Within HISS, a missing Ge atom in alpha-quartz germanium(IV) oxide (N↑ − N↓ equivalent to 0 μB at q = 0 and 1 μB at q = -1, higher-lying local minimum at q = 0) (remark: a lower electronic state was found; it has rearranged away from the named sites; one charge is never the lowest (negative U); one vibration describes it poorly; such values missed their lab check) is found to have a Huang–Rhys factor in charge state 0, starting from the geometry of charge state -1 of 110, an effective phonon energy ħΩ in charge state 0, along the 0/-1 configuration coordinate of 41 meV and an effective phonon energy ħΩ in charge state -1, along the 0/-1 configuration coordinate of 53 meV.